DFT results

formula  symmetry  method  calculated smallest valence-to-conduction band separation at the same k-point [eV]
CrBiCa2O6  Cmc21  HSE06  2.47
MgBaSbF  P4/nmm  HSE06  1.75